crystal  symmetry  functional  remark  enthalpy of formation [eV per atom]  measured
CoLu  Cmcm, orthorhombic  PET-OMat-S (machine-learned potential)  -  -0.27  -
ordered GdNi4Sn0.5Ge0.5  Immm, orthorhombic  DFT-PBEsol  -  -0.46  -
Al3CeFe2  P6/mmm, hexagonal  DFT-r2SCAN  not the ground state; doubtful  -0.26  -
AlMn  P4/mmm, tetragonal  MS2  not the ground state  -0.14  AlMn (phase not stated): formation enthalpy -43.4 kJ/mol
CaH4K2  I4/mmm, tetragonal  MS-B86bl  -  -0.33  -
CoNi2PtSi4  Pm, monoclinic  r²SCAN+rVV10  doubtful: it includes the strain energy of another functional's geometry  -0.54  -
LaPt3  Pm-3m, cubic  DFT-HSE06  doubtful: it includes the strain energy of another functional's geometry  -1.01  -
ordered PbS0.5Se0.5  Pmn2_1, orthorhombic  DFT-r2SCAN  -  -0.67  -
As4B2In3P  Imm2, orthorhombic  DFT-HSE06  doubtful: it includes the strain energy of another functional's geometry  0.06  -
AlB4Cr3  Pmmm, orthorhombic  PET-OMat-S (machine-learned potential)  -  -0.43  -
Ge3HfSiW  C2, monoclinic  DFT-PBEsol  -  -0.27  -
FeGaV  I4mm, tetragonal  rSCAN  doubtful: it includes the strain energy of another functional's geometry  -0.06  -
TaNbW6  Amm2  PET-OMAD-S (machine-learned potential)  -  -0.05  -
Ga4Pt2Zn3  C2/m, monoclinic  PET-OMat-S (machine-learned potential)  -  -0.29  -
ordered TiSe1.5Te0.5  P3m1, trigonal  LAK  doubtful: it includes the strain energy of another functional's geometry  -0.94  -
ScIrRuB2  I-4m2  DFT-PBEsol  -  -0.61  -